First-principles data

DFT (PBEsol) gives Ta in an interstitial position in wurtzite GaN (space group P63mc) (defect charge of +3) (remark: rough, as a distortion around the defect is nearly unstable) an on-site force constant of Ta (softest direction) of 15.7 eV/Å², an on-site force constant of Ta (intermediate direction) of 31.0 eV/Å² and an on-site force constant of Ta (stiffest direction) of 42.3 eV/Å². HISS gives a Si dangling bond (backed by three Si, a centre of the Pb family) with added H near the interface of HfO2/SiO2 bilayer on Si(110) (distance from interface 1 0.9 Å, within Si, upper (110) face adjoining SiO2) (remark: one site in one model; a lower structure may be missing; the same calculation in HSE06 missed its lab check) a binding energy (positive if bound) relative to a free H atom (charge 0 before and after) of 3.08 eV, a binding energy (positive if bound) relative to a free H atom (Fermi level at the VBM of Si) of 2.66 eV, a binding energy (positive if bound) relative to a free H atom (Fermi level at mid-gap of Si) of 3.08 eV and a binding energy (positive if bound) relative to a free H atom (Fermi level at the CBM of Si) of 3.08 eV. PBE0-D3(BJ)/SMD//B3LYP-D4 predicts that the Si–F bond-breaking reaction of Si(OH)3-F with water in the aqueous phase (2 additional explicit water molecules, pure water, associative mechanism) (remark: this method missed its lab check; in ωB97M-V/SMD it lies below a neighboring minimum, so is no barrier from that side) has a Gibbs energy of the second transition state relative to the separated reactants (2 H transfers, 25 °C) of 56.2 kJ/mol. r2SCAN meta-GGA predicts that a Zn atom (bonded to 4 O; 2.50 Å from the defect) at interstitial H (charge -1; as a hydroxyl; nearest metals Zn at 2.4 Å, Zn at 2.5 Å, Ga at 2.6 Å, Ga at 2.8 Å and Zn at 3.0 Å) in amorphous ternary oxide containing gallium and zinc in a mole ratio of 1 to 1 (remark: not checked against measurements; a learned potential made the glass; metals trap two of the electrons; includes a lasting rearrangement of the glass; without the cell's charged background, about 0.2 eV higher per unit of positive charge; with the core hole its sign may differ) has an initial-state Zn 1s binding-energy shift (relative to its element's mean in the defect-free film) of -0.03 eV and an initial-state Zn 1s binding-energy shift (relative to the same atom without the defect) of -0.21 eV. transition-state theory on rev-vdW-DF2//r2SCAN+rVV10 gives the ligand transfer F* + AlCl3 → Cl* + AlFCl2, which hands Cl to a top La atom (originally bonded to 9 F) on (0001)-oriented LaF3 surface (1.33 nm² slab cell) (remark: r2SCAN+rVV10 missed its lab check on barriers; a higher saddle may lie on the way; a lower path may exist; the products lie above the transition state) a log10 of the rate constant of crossing the barrier in s⁻¹ (from the adsorbed state, 150 °C) of 1.6, a log10 of the rate constant of crossing the barrier in s⁻¹ (from the adsorbed state, 250 °C) of 3.6 and a log10 of the rate constant of crossing the barrier in s⁻¹ (from the adsorbed state, 350 °C) of 4.9. r2SCAN meta-GGA predicts that N replacing O near the interface of an amorphous HfO2 layer on amorphous In3GaZn2O8 (site with 1 Ga, 1 Hf and 1 Zn neighbors in amorphous In3GaZn2O8, 0.5 Å away from interface 1) (remark: one site in one model; includes a wider rearrangement of the stack; the same calculation in HSE06 missed its lab check) has an effective correlation energy U (charge 0) of 0.86 eV. RPBE//rev-vdW-DF2 gives WF6* + SiH3* → WF5* + SiH3F* on W(110) (remark: an adsorbed state has a lower form, perhaps behind a barrier; DFT didn't follow the whole path) an activation barrier from the separately adsorbed reactants of 0.08 eV. PBEsol on rescaled r2SCAN geometries predicts that a freestanding 1.14-nm-thick (100)-oriented thin film of Rh (space group Fm-3m) (6 atomic layers thick, top surface covered by an ordered chlorine overlayer at 6.9 atoms nm⁻², T = 300 K, current ∥ [011]) (remark: not checked against measurements; functionals differ widely on its moments) has a ballistic conductance per width (Fermi level shifted by -0.2 eV) of 19.6 G₀/nm, a ballistic conductance per width (Fermi level shifted by -0.1 eV) of 18.5 G₀/nm, a ballistic conductance per width (Fermi level shifted by +0.1 eV) of 20.4 G₀/nm and a ballistic conductance per width (Fermi level shifted by +0.2 eV) of 19.6 G₀/nm. HSE06 on r2SCAN geometries predicts that an O atom (bonded to 3 Ga; 2.84 Å from the defect) at an O vacancy (charge 0; the missing O was bonded to 3 Ga; nearest metals Ga at 1.7 Å, Ga at 1.7 Å, Ga at 2.1 Å, Ga at 3.1 Å and Ga at 3.2 Å) in amorphous Ga2O3 (remark: such values missed their lab check; a learned potential made the glass) has a quadrupole coupling C_Q of ¹⁷O of 6.47 MHz. TASK on r2SCAN geometries gives AlSb (F-43m) with Cd on 1.56% of the Al sites (2.7×10²⁰ cm⁻³) (periodic array of neutral dopants, at the undoped r2SCAN+rVV10 lattice, no spin-orbit coupling) (remark: the same calculation in HSE06 missed its lab check) a computed change in the band gap on doping (between the host-like band edges) of -0.064 eV. r2SCAN meta-GGA predicts that B interstitial migration in WC (space group P-6m2) (on the way B takes a site of C and pushes that atom out, at the highest saddle for diffusion within the (001) plane, B next to 1 C, host C displaced off the lattice sites) has a shortest B-C distance of 1.61 Å, a distance of B from the nearest ideal C site (a vacated one) of 0.78 Å and a length of B's hop of 1.69 Å. rev-vdW-DF2 gives substitutional Ni at the Si site 1.9 Å below the Co/Si-terminated CoSi2(110) surface (optimized geometry has Ni off its nominal site) a height of Ni above the clean surface's top atoms of 0.03 Å, a displacement of Ni from the lattice site of 2.39 Å, a distance from Ni to the nearest Si of 2.32 Å, a distance from Ni to the nearest Co of 2.48 Å, a Bader charge of Ni of -0.27 e and a largest displacement of a host atom of 1.09 Å. rev-vdW-DF2 predicts that Al(iPr-amd)I2 adsorbed on Al/Cu-terminated η2-CuAl(001) (axes b < c < a) (iPr-amd: N,N'-diisopropylacetamidinate) (remark: this method missed its lab check on binding energies; some starts fell apart, so it may be short-lived) has a harmonic free energy of adsorption at 10 Pa (200 °C) of -0.39 eV, a harmonic free energy of adsorption at 10 Pa (300 °C) of -0.06 eV and a harmonic free energy of adsorption at 10 Pa (400 °C) of 0.26 eV. harmonic transition-state theory on optB88-vdW//rev-vdW-DF2 predicts that the reaction Ru(dmbd)(CO)3* → Ru(CH3C(CH2)C(CH2)CH2)(CO)3* + H* on Al-terminated RuAl(100) precovered with 14.9 Al per nm² (1.61 nm² cell, dmbd: 2,3-dimethylbutadiene) (remark: the same calculation in rev-vdW-DF2 missed its lab check on clean surfaces' barriers; the barrier may be far too high, as the path may not begin at the reactant's lowest pose; the layer is metastable; DFT didn't follow the whole path; may be too fast, as any rise to the separated fragments isn't counted) has a log10 of the reaction probability per collision from the gas (300 °C) of -0.1. rev-vdW-DF2 gives subsurface interstitial O under the Si/Ti-terminated Ti5Si3(0001) surface (the most weakly bound atom of an adsorbed layer of 10.4 O atoms/nm² (5 per cell), with the others left on the surface, most stable site up to 2.15 Å deep) (remark: this method missed its lab check on pure metals; reference state: metastable, as a structure with one of the layer's atoms under the surface lies lower) an energy relative to O on the surface of -1.88 eV. r2SCAN meta-GGA gives Os (space group P63/mmc) (in shear on (0001) along [2-1-10], other stresses relaxed) a lowest phonon frequency (over a small supercell's wavevectors without the translations, negative if imaginary, at 7% shear strain) of 1.92 THz.